Simulation summary

- gas-phase reaction HfI4 + cyclo[OSiH2OSiH2] → Hf(OSiH2OSiH2I)I3, second reactant: a molecular model of a siloxane ring of two Si; surface modeled: silica: transition-state theory with Eckart tunneling on PBE0-D3(BJ)//ωB97X-D3(BJ) (remark: not checked against measurements; overstated, as the saddle lies below the reactants) log10 of the high-pressure-limit rate constant (cm³ molecule⁻¹ s⁻¹) at 100 °C -9.6, log10 of the high-pressure-limit rate constant (cm³ molecule⁻¹ s⁻¹) at 200 °C -9.7, log10 of the high-pressure-limit rate constant (cm³ molecule⁻¹ s⁻¹) at 300 °C -10.2, log10 of the high-pressure-limit rate constant (cm³ molecule⁻¹ s⁻¹) at 400 °C -10.7
- monoclinic HfZrO4 (space group #4), Si_Hf, an ordered alloy: r2SCAN (remark: this charge state isn't settled) minimum Si–O interatomic distance in charge state +1 1.78 Å, Si off-site displacement, q = +1 0.38 Å
- cubic Cu (space group #225), N–vacancy complex, vacancies in equilibrium, under 1 bar each of NH3 and H2, if no compound forms: r2SCAN+rVV10 on rescaled r2SCAN geometries (remark: not checked against measurements) log₁₀ solubility of N (N/host atomic ratio) at 100 °C -44.1, log₁₀ solubility of N (N/host atomic ratio) at 400 °C -23.5, log₁₀ solubility of N (N/host atomic ratio) at 800 °C -13.7
- near-interfacial H_i defect in an a-Al2O3/a-InGaZnO4 stack, 0.1 Å into the amorphous Al2O3 from interface 2, bonded to 1 O at charge +1, bonded to 1 Ga at charge -1, Fermi level at the VBM of amorphous InGaZnO4, against H2 molecules: HSE06 (remark: one site in one model; not checked against measurements) defect formation energy in charge state -1 4.56 eV
- Si(100)-(2×1) with the dangling bond of every dimer atom saturated by one H, Cl atom (in C3H7Cl2Si; bonded to Si; one of 2 alike) of the adsorbed product of the step Si-H* + Si(nPr)Cl3 → Si-Si(nPr)Cl2* + HCl, coverage 0.85 per nm²: r2SCAN ΔSCF on r2SCAN+rVV10 geometries (remark: its lab check passed, but had no case like this; the product may have lower forms) Cl 2p3/2 binding energy (referenced to the vacuum level of the adsorbate-free surface, calibrated to one measured line) 204.23 eV
- the aqueous equilibrium [Zn(C2H7O7P2)(H2O)4]⁺ ⇌ [Zn(C2H6O7P2)(H2O)4] + H⁺, ligand, in any protonation state: 1-hydroxyethane-1,1-diphosphonate: ωB97M-V/C-PCM//B3LYP-D4 with no outer waters and a literature proton hydration energy (remark: the same calculation in ωB97M-V/SMD missed its lab check) ionisation constant pKa at 25 °C -1.9
- methylated amorphous SiO2 (a model of SiOCH), with 2.8 Si-CH3 and 1.4 OH per nm², carrying the product of O-H* + Mo(NtBu)2(NMe2)2 → O-Mo(NtBu)2(NMe2)* + HNMe2, H2 adsorbed, 1.45 nm² cell, gas at 10 Pa: transition-state theory on r2SCAN+rVV10 (remark: not checked against measurements; one patch of a glass that a learned potential made; the reference surface relaxed to a lower form; the slab may have a lower form) base-10 logarithm of the equilibrium fractional coverage of the intact adsorbate at 250 °C, without reactions -8.0
- a-InGaZnO4 at a low density of 5.53 g/cm³, Zn atom (neighbours O at 1.88, 1.95, 2.05 and 2.12 Å; nearest metal In at 2.96 Å; 2.42 Å from the defect) at an O vacancy (charge +1; the missing O was bonded to 2 In and 2 Zn; nearest metals In at 1.9 Å, In at 2.2 Å, Zn at 2.4 Å, Zn at 3.1 Å and Zn at 3.6 Å): HSE06 on r2SCAN geometries (remark: a learned potential made the glass; this form is never the stable one in HSE06) Ns↑ − Ns↓ in the atom's PAW sphere 0.007 electrons, p-projected spin density integrated over the atomic PAW sphere 0.005 electrons, nd↑ − nd↓ in the atom's PAW sphere 0.005 electrons
- Cu atom dissolved interstitially in amorphous ZnSnO3, mean over cells' lowest sites: HSE06 on r2SCAN geometries (remark: not checked against measurements; a learned potential made the glass; charge or spin leaves the guest in some cells; an electronic state is unsure; a charge between them is left out, as it didn't stay on the guest) ε(+/−) − Ev 2.34 eV
- wz-GaN:Sr,Zr with 4.17% Sr and 4.17% Zr as percentages of all cation sites, stress-free, one quasi-random Ga44Sr2Zr2N48 cell: r2SCAN+rVV10 mass density ρ 6.020 g/cc, effective polar phonon frequency perpendicular to c 533 cm⁻¹, effective polar phonon frequency for E ∥ c 495 cm⁻¹
- Te-doped t-ZrO2 (P42/nmc, 3.12% Te on cation sites), stress-free, one quasi-random Zr31TeO64 cell: r2SCAN+rVV10 mass density ρ 6.110 g/cc, effective phonon frequency of the polar modes 207 cm⁻¹
- Cl-terminated Ge(001)-(2×1), reaction SiCl2(g) + Cl* → SiCl3* (insertion in a surface bond) at a surface Ge atom, 2.56 nm² cell: r2SCAN+rVV10 (remark: not checked against measurements) activation barrier relative to the adsorbed state 0.09 eV, ΔETS with reactants at infinite separation as reference -0.20 eV, reverse barrier 2.04 eV, overall energy barrier (largest rise from any state to a later one) 0.09 eV